{"compound": "tetragonal HfO6Pb2Zr", "space_group": "P4/mmm", "method": "DFT (PBE)", "remark": "doubtful: it includes the strain energy of another functional's geometry", "heat of formation [eV/atom]": -2.5}
{"compound": "cubic Ba2O6PbSn", "space_group": "Fm-3m", "method": "PBE0", "theoretical band gap [eV]": 1.1}